DFT results

With r2SCAN+rVV10 with HSE06 band edges, we obtain for Nb on Sn's site in 2H-SnS2 (P-3m1) (in the growth that favours it most) (remark: further charges may be stable) a defect formation energy of the -1 charge state for E<sub>F</sub> at the valence band edge of 2.77 eV.

With r2SCAN with HSE06 band edges, we obtain for manganese incorporated on the tin sublattice in ilmenite-type MgSnO<sub>3</sub> (R-3) (in the growth that favours it most) a defect formation energy of the +3 charge state for E<sub>F</sub> at the valence band edge of -0.62 eV, a defect formation energy of the +1 charge state for E<sub>F</sub> at the valence band edge of -0.40 eV and a defect formation energy of the 0 charge state for E<sub>F</sub> at the valence band edge of 0.53 eV.

Calculations on gallium incorporated on the germanium sublattice in ordered GeTe<sub>0.875</sub>Se<sub>0.125</sub> (R3m) (site 9b at 0.16 0.84 0.83, in the growth that favours it most) with r2SCAN+rVV10 with HSE06 band edges yield a defect formation energy of the 0 charge state for E<sub>F</sub> at the valence band edge of 0.88 eV and a defect formation energy of the -1 charge state for E<sub>F</sub> at the valence band edge of 0.88 eV.

Calculations on a nitrogen monovacancy in Hf<sub>2</sub>ON<sub>2</sub> (P1) (site 1a at 0.74 0.49 0.95, in the growth that favours it most) with r2SCAN with HSE06 band edges yield a defect formation energy of the +1 charge state for E<sub>F</sub> at the valence band edge of 0.04 eV.